{"compound": "La2Co3Ge", "space_group": "R-3m", "method": "vdW-DF-cx", "electronic density of states near the Fermi level (within about 0.2 eV) [states/eV per atom]": 0.728}
{"compound": "LiYTe2", "space_group": "P3m1", "method": "TM", "calculated energy gap [eV]": 1.33}
{"compound": "Na2Bi2O2SSe", "space_group": "P4mm", "method": "r2SCAN meta-GGA", "calculated minimum direct energy gap [eV]": 1.760}
{"compound": "Sr4SnTe5", "space_group": "R-3m", "method": "DFT (PBEsol)", "volume [Å3/atom]": 35.2}